Simulation summary

Na$_2$HOCl (P2$_1$/m) by SCAN0 → computed E$_g$ 6.73 eV